[r²SCAN+rVV10] PdAuAl2 [C2/m] (remark: doubtful: it includes the strain energy of another functional's geometry): ΔE_f = -0.59 eV per atom
[WC] cubic Pt7Sn [Fm-3m] (remark: doubtful: it includes the strain energy of another functional's geometry): ΔE_f = -0.19 eV per atom
[PBEsol] Zn2SnSiO6 [R3]: ΔE_f = -1.86 eV per atom
[LDA] Nb3Ru4Pt [I4/mmm] (remark: doubtful: it includes the strain energy of another functional's geometry): ΔE_f = -0.19 eV per atom